{"compound": "copper manganese oxide (Cu₆Mn₉O₂₀)", "space_group": "P1̄", "method": "r2SCAN+U", "ΔH_f [eV atom⁻¹]": -1.57}
{"compound": "Ta-Zn compound Ta₈Zn", "space_group": "I4/mmm", "method": "r2SCAN+rVV10", "ΔH_f [eV atom⁻¹]": 0.01}
{"compound": "γ-barium pentafluoroaluminate", "method": "DFT (r2SCAN)", "ΔH_f [eV atom⁻¹]": -4.06}
{"compound": "thorium gold silicide (Th₃Au₄Si₄)", "space_group": "Immm", "method": "DFT (r2SCAN)", "ΔH_f [eV atom⁻¹]": -0.75}
{"compound": "hafnium titanium carbide (HfTi₅C₅)", "space_group": "C2/m", "method": "DFT (PBEsol)", "ΔH_f [eV atom⁻¹]": -0.85}
{"compound": "As₁₆NiSb₁₆Sn₁₆Zn₁₅", "space_group": "P1", "method": "r2SCAN+rVV10", "ΔH_f [eV atom⁻¹]": -0.14}
{"compound": "MoGa2", "space_group": "Fddd", "method": "DFT (r2SCAN)", "ΔH_f [eV atom⁻¹]": -0.10}
{"compound": "samarium cobalt carbide (SmCoC₂)", "space_group": "Cc", "method": "r2SCAN+rVV10", "ΔH_f [eV atom⁻¹]": -0.38}
{"compound": "ordered In₀.₂₅Al₀.₇₅Sb", "space_group": "P4̄3m", "method": "r2SCAN+rVV10", "ΔH_f [eV atom⁻¹]": -0.22}
{"compound": "vanadium selenide (VSe₅)", "space_group": "P1̄", "method": "r2SCAN+rVV10", "ΔH_f [eV atom⁻¹]": -0.31}
{"compound": "Ba₃CoO₉Sb₂", "space_group": "P6₃/mmc", "method": "r2SCAN+U", "ΔH_f [eV atom⁻¹]": -2.36}
{"compound": "lanthanum germanide (La₂Ge₅)", "space_group": "Cmmm", "method": "r2SCAN+rVV10", "ΔH_f [eV atom⁻¹]": -0.58}
{"compound": "Ca-Zn-Ga compound Ca₃Zn₂Ga₃", "space_group": "Cmcm", "method": "DFT (r2SCAN)", "ΔH_f [eV atom⁻¹]": -0.48}
{"compound": "O₂SeSm₂", "space_group": "P3̄m1", "method": "r2SCAN+rVV10", "ΔH_f [eV atom⁻¹]": -3.42}
{"compound": "Ca7Ce8Re8CuH48", "space_group": "R3m", "method": "DFT (r2SCAN)", "ΔH_f [eV atom⁻¹]": -0.56}
{"compound": "Ca₈Co₇CrLa₈Nb₈O₄₈", "space_group": "P1", "method": "r2SCAN+U", "ΔH_f [eV atom⁻¹]": -3.06}